Computed values

* monoclinic NiPd3Si4 (011) surface (space group P21/m, #11), no spin: r²SCAN surface formation energy 1.44 J m-2
* tetragonal Pd4AgHg3 (113) surface (space group P4/mmm, #123): r²SCAN surface formation energy 1.08 J m-2
* monoclinic KSc3O5 (31-3) surface (space group C2/m, #12): r²SCAN+rVV10 surface formation energy 0.84 J m-2
* Li2BiSbO6 (space group Pnn2), (112) surface: r²SCAN (remark: may be polar) surface formation energy 1.20 J m-2
* WReB4 (space group Pmma), (013) surface: r²SCAN surface formation energy 3.69 J m-2
* ZnSc2Se4 (space group Fd-3m), (111) surface: r²SCAN surface formation energy 0.67 J m-2
* monoclinic Cs8(SH)4(SeH)3F (120) surface (space group Pm, #6): r²SCAN+rVV10 surface formation energy 0.27 J m-2
* orthorhombic CsCuZrSe3 (130) surface (space group Cmcm, #63): r²SCAN surface formation energy 0.32 J m-2
* rhombohedral Cs6SnO (21-31) surface (space group R3m, #160): r²SCAN+rVV10 surface formation energy 0.18 J m-2
* Ba2Ta2O7 (space group Cmcm), (010) surface: r²SCAN surface formation energy 0.38 J m-2
* cubic TcN (310) surface (space group Pm-3m, #221): r²SCAN surface formation energy 1.90 J m-2
* rhombohedral MgSn(BO3)2 (2-1-16) surface (space group R-3, #148): r²SCAN surface formation energy 1.27 J m-2